PBEsol on HSE06 geometries run on alpha-quartz SiO2 [P3221], P on Si's site next to P on Si's site, charge +1, spin 1/2, about C1 symmetry (remark: this charge is never the stable one) finished: total net spin on oxygen atoms = 0.47 electrons, total net spin on phosphorus atoms = 0.52 electrons, total net spin on silicon atoms = 0.01 electrons